claudetite (As2O3) (P21/c)
functional: r2SCAN+rVV10
average atomic basin volume of arsenic from Bader analysis: 16.7 Å^3
average atomic basin volume of oxygen from Bader analysis: 14.4 Å^3

PtCu4Au (Immm)
functional: r²SCAN
average atomic basin volume of platinum from Bader analysis: 18.0 Å^3
average atomic basin volume of copper from Bader analysis: 11.0 Å^3
average atomic basin volume of gold from Bader analysis: 17.7 Å^3

CaAg₈In₄ (I4/mmm)
functional: r²SCAN
average atomic basin volume of calcium from Bader analysis: 15.5 Å^3
average atomic basin volume of silver from Bader analysis: 21.3 Å^3
average atomic basin volume of indium from Bader analysis: 20.1 Å^3

La₄Bi₂N (P2₁/m)
functional: r2SCAN+rVV10
average atomic basin volume of lanthanum from Bader analysis: 27.5 Å^3
average atomic basin volume of bismuth from Bader analysis: 47.5 Å^3
average atomic basin volume of nitrogen from Bader analysis: 15.8 Å^3